orthorhombic HfSi$_2$GeO$_8$ in Cmm2 was studied in LDA, where its hole effective mass (harmonic mean over directions) equals 1.663 m0. Within r2SCAN, triclinic Ga$_4$Se$_2$TeS$_3$ in P1 is found to have a hole effective mass (harmonic mean over directions) of 0.822 m0, a largest normal-mode wavenumber at the simulation cell's Brillouin-zone center of 329.0 cm^-1 and a ΔE$_{mix}$ vs. Imm2 Ga$_2$SeTe$_2$ and Imm2 Ga$_2$SeS$_2$ of 23.62 meV/atom.